First-principles data

* rhombohedral KY$_{2}$BiO$_{6}$ [R3, rhombohedral], at 8 GPa: DFT-r2SCAN softest optical mode frequency at q = 0 (negative if unstable) 113.2 cm⁻¹, average high-frequency dielectric constant 3.962, polarization-averaged long-wavelength refractive index 1.990, birefringence (n$_{e}$ − n$_{o}$) -0.066
* Sr2CuO3 [Immm], +1.2% biaxial strain in the (001) plane: DFT-HSE06 (remark: without LO-TO splitting) maximum zone-center phonon frequency (no LO-TO splitting) 498 cm⁻¹